DFT results

At the PBEsol level, Co$_{2}$RuZrC in No. 123 shows a volume of 11.8 Å^3/atom. According to r2SCAN, Ca$_{2}$SrAs$_{2}$ in No. 164 (ε$_{biax}$ = -1.2% in the (0001) plane) has a volume of 30.3 Å^3/atom.